DFT results

| formula | space group | functional | theoretical band-gap energy [eV] |
|---|---|---|---|
| RbScSe4 | P4/nbm, No. 125 | r2SCAN+rVV10 | 0.46 |